* NbW3S7Se in Pm, no. 6, under uniaxial strain of +1% in the [100] direction: PBE+D3(BJ) maximum first-shell Se–neighbour separation r_max 2.545 angstrom, average transverse strain -0.153 %